First-principles data

binary-encounter-Bethe (BEB) theory on G0W0 levels//ωB97X-D3(BJ) predicts that gaseous AsF5 (name: arsenic pentafluoride) (remark: not checked against measurements) has an electron-impact ionization rate coefficient (Maxwellian electrons, kT = 2 eV) of 1.1e-17 m³/s, an electron-impact ionization rate coefficient (Maxwellian electrons, kT = 3 eV) of 2.3e-16 m³/s, an electron-impact ionization rate coefficient (Maxwellian electrons, kT = 5 eV) of 3.3e-15 m³/s and an electron-impact ionization rate coefficient (Maxwellian electrons, kT = 10 eV) of 3e-14 m³/s.
binary-encounter-Bethe (BEB) theory on G0W0 levels//ωB97X-D3(BJ) predicts that gaseous InF3(SMe2) (name: (dimethyl sulfide)trifluoroindium) (remark: not checked against measurements) has an electron-impact ionization rate coefficient (Maxwellian electrons, kT = 2 eV) of 1.3e-16 m³/s, an electron-impact ionization rate coefficient (Maxwellian electrons, kT = 3 eV) of 1.6e-15 m³/s, an electron-impact ionization rate coefficient (Maxwellian electrons, kT = 5 eV) of 1.4e-14 m³/s and an electron-impact ionization rate coefficient (Maxwellian electrons, kT = 10 eV) of 8.9e-14 m³/s.
binary-encounter-Bethe (BEB) theory on G0W0 levels//ωB97X-D3(BJ) gives gaseous Cr(CO)3 (name: tricarbonylchromium) (remark: not checked against measurements; a ground state's spin is unsure) an electron-impact ionization rate coefficient (Maxwellian electrons, kT = 2 eV) of 9.8e-16 m³/s, an electron-impact ionization rate coefficient (Maxwellian electrons, kT = 3 eV) of 4.7e-15 m³/s, an electron-impact ionization rate coefficient (Maxwellian electrons, kT = 5 eV) of 2.1e-14 m³/s and an electron-impact ionization rate coefficient (Maxwellian electrons, kT = 10 eV) of 9.4e-14 m³/s.
binary-encounter-Bethe (BEB) theory on G0W0 levels//ωB97X-D3(BJ) gives gaseous HfH2Cl2 (name: dichlorodihydridohafnium) (remark: not checked against measurements) an electron-impact ionization rate coefficient (Maxwellian electrons, kT = 2 eV) of 2.2e-16 m³/s, an electron-impact ionization rate coefficient (Maxwellian electrons, kT = 3 eV) of 2.2e-15 m³/s, an electron-impact ionization rate coefficient (Maxwellian electrons, kT = 5 eV) of 1.6e-14 m³/s and an electron-impact ionization rate coefficient (Maxwellian electrons, kT = 10 eV) of 8.7e-14 m³/s.
binary-encounter-Bethe (BEB) theory on G0W0 levels//ωB97X-D3(BJ) gives gaseous InF3(PMe3) (name: trifluoro(trimethylphosphine)indium) (remark: not checked against measurements) an electron-impact ionization rate coefficient (Maxwellian electrons, kT = 2 eV) of 1.7e-16 m³/s, an electron-impact ionization rate coefficient (Maxwellian electrons, kT = 3 eV) of 2e-15 m³/s, an electron-impact ionization rate coefficient (Maxwellian electrons, kT = 5 eV) of 1.7e-14 m³/s and an electron-impact ionization rate coefficient (Maxwellian electrons, kT = 10 eV) of 1.1e-13 m³/s.
binary-encounter-Bethe (BEB) theory on G0W0 levels//ωB97X-D3(BJ) predicts that gaseous AlCl2(OCH2CF3) (name: dichloro(2,2,2-trifluoroethoxo)aluminium) (remark: not checked against measurements) has an electron-impact ionization rate coefficient (Maxwellian electrons, kT = 2 eV) of 1.9e-16 m³/s, an electron-impact ionization rate coefficient (Maxwellian electrons, kT = 3 eV) of 2.1e-15 m³/s, an electron-impact ionization rate coefficient (Maxwellian electrons, kT = 5 eV) of 1.6e-14 m³/s and an electron-impact ionization rate coefficient (Maxwellian electrons, kT = 10 eV) of 1e-13 m³/s.
binary-encounter-Bethe (BEB) theory on G0W0 levels//ωB97X-D3(BJ) predicts that gaseous GeBr (name: bromogermylidyne radical) (remark: not checked against measurements) has an electron-impact ionization rate coefficient (Maxwellian electrons, kT = 2 eV) of 7.7e-16 m³/s, an electron-impact ionization rate coefficient (Maxwellian electrons, kT = 3 eV) of 4.4e-15 m³/s, an electron-impact ionization rate coefficient (Maxwellian electrons, kT = 5 eV) of 2.1e-14 m³/s and an electron-impact ionization rate coefficient (Maxwellian electrons, kT = 10 eV) of 8.4e-14 m³/s.
binary-encounter-Bethe (BEB) theory on G0W0 levels//ωB97X-D3(BJ) gives gaseous TaF5(OH2) (name: aquapentafluorotantalum) (remark: not checked against measurements) an electron-impact ionization rate coefficient (Maxwellian electrons, kT = 2 eV) of 3.2e-17 m³/s, an electron-impact ionization rate coefficient (Maxwellian electrons, kT = 3 eV) of 5.6e-16 m³/s, an electron-impact ionization rate coefficient (Maxwellian electrons, kT = 5 eV) of 6.5e-15 m³/s and an electron-impact ionization rate coefficient (Maxwellian electrons, kT = 10 eV) of 5.1e-14 m³/s.
binary-encounter-Bethe (BEB) theory on G0W0 levels//ωB97X-D3(BJ) predicts that gaseous TiOI2 (name: diiodooxotitanium) (remark: not checked against measurements) has an electron-impact ionization rate coefficient (Maxwellian electrons, kT = 2 eV) of 6.6e-16 m³/s, an electron-impact ionization rate coefficient (Maxwellian electrons, kT = 3 eV) of 5.1e-15 m³/s, an electron-impact ionization rate coefficient (Maxwellian electrons, kT = 5 eV) of 3e-14 m³/s and an electron-impact ionization rate coefficient (Maxwellian electrons, kT = 10 eV) of 1.3e-13 m³/s.
binary-encounter-Bethe (BEB) theory on Hartree-Fock orbitals with an ωB97M-V threshold predicts that gaseous Mo(PhEt)2 (name: bis(ethylbenzene)molybdenum) (remark: not checked against measurements) has an electron-impact ionization rate coefficient (Maxwellian electrons, kT = 2 eV) of 6e-15 m³/s, an electron-impact ionization rate coefficient (Maxwellian electrons, kT = 3 eV) of 2.4e-14 m³/s and an electron-impact ionization rate coefficient (Maxwellian electrons, kT = 5 eV) of 9.5e-14 m³/s.
binary-encounter-Bethe (BEB) theory on G0W0 levels//ωB97X-D3(BJ) gives gaseous P(O)H2 (name: dihydridooxophosphorus) (remark: not checked against measurements) an electron-impact ionization rate coefficient (Maxwellian electrons, kT = 2 eV) of 1.1e-16 m³/s, an electron-impact ionization rate coefficient (Maxwellian electrons, kT = 3 eV) of 9.7e-16 m³/s, an electron-impact ionization rate coefficient (Maxwellian electrons, kT = 5 eV) of 6.8e-15 m³/s and an electron-impact ionization rate coefficient (Maxwellian electrons, kT = 10 eV) of 3.7e-14 m³/s.
binary-encounter-Bethe (BEB) theory on G0W0 levels//ωB97X-D3(BJ) predicts that gaseous V(OMe) (name: methoxovanadium) (remark: not checked against measurements) has an electron-impact ionization rate coefficient (Maxwellian electrons, kT = 2 eV) of 1e-15 m³/s, an electron-impact ionization rate coefficient (Maxwellian electrons, kT = 3 eV) of 5e-15 m³/s, an electron-impact ionization rate coefficient (Maxwellian electrons, kT = 5 eV) of 2.2e-14 m³/s and an electron-impact ionization rate coefficient (Maxwellian electrons, kT = 10 eV) of 8.5e-14 m³/s.
binary-encounter-Bethe (BEB) theory on G0W0 levels//ωB97X-D3(BJ) predicts that gaseous TaO(OMe)3 (name: trimethoxooxotantalum) (remark: not checked against measurements) has an electron-impact ionization rate coefficient (Maxwellian electrons, kT = 2 eV) of 3.4e-16 m³/s, an electron-impact ionization rate coefficient (Maxwellian electrons, kT = 3 eV) of 3.2e-15 m³/s, an electron-impact ionization rate coefficient (Maxwellian electrons, kT = 5 eV) of 2.3e-14 m³/s and an electron-impact ionization rate coefficient (Maxwellian electrons, kT = 10 eV) of 1.3e-13 m³/s.
binary-encounter-Bethe (BEB) theory on G0W0 levels//ωB97X-D3(BJ) gives gaseous RhOF (name: fluorooxorhodium) (remark: not checked against measurements) an electron-impact ionization rate coefficient (Maxwellian electrons, kT = 2 eV) of 1.4e-16 m³/s, an electron-impact ionization rate coefficient (Maxwellian electrons, kT = 3 eV) of 1.3e-15 m³/s, an electron-impact ionization rate coefficient (Maxwellian electrons, kT = 5 eV) of 9.4e-15 m³/s and an electron-impact ionization rate coefficient (Maxwellian electrons, kT = 10 eV) of 5.2e-14 m³/s.
binary-encounter-Bethe (BEB) theory on G0W0 levels//ωB97X-D3(BJ) gives gaseous AgCl(PH3) (name: chloro(phosphine)silver) (remark: not checked against measurements) an electron-impact ionization rate coefficient (Maxwellian electrons, kT = 2 eV) of 5.6e-16 m³/s, an electron-impact ionization rate coefficient (Maxwellian electrons, kT = 3 eV) of 4e-15 m³/s, an electron-impact ionization rate coefficient (Maxwellian electrons, kT = 5 eV) of 2.4e-14 m³/s and an electron-impact ionization rate coefficient (Maxwellian electrons, kT = 10 eV) of 1.1e-13 m³/s.
binary-encounter-Bethe (BEB) theory on G0W0 levels//ωB97X-D3(BJ) predicts that gaseous GeH(CF3) (name: hydrido(trifluoromethyl)germanium) (remark: not checked against measurements) has an electron-impact ionization rate coefficient (Maxwellian electrons, kT = 2 eV) of 1.6e-16 m³/s, an electron-impact ionization rate coefficient (Maxwellian electrons, kT = 3 eV) of 1.3e-15 m³/s, an electron-impact ionization rate coefficient (Maxwellian electrons, kT = 5 eV) of 9.1e-15 m³/s and an electron-impact ionization rate coefficient (Maxwellian electrons, kT = 10 eV) of 5.1e-14 m³/s.